r2SCAN+rVV10//rev-vdW-DF2 run on dissociation of adsorbed AlH(CH3)2 into Al(CH3)2* and H* on Al-terminated RuAl(100) bearing 2.5 acetylacetonate per nm², 1.61 nm² cell, acac: acetylacetonate (remark: this method puts whole depositions too far uphill) finished: reaction energy (each species adsorbed separately) = 0.29 eV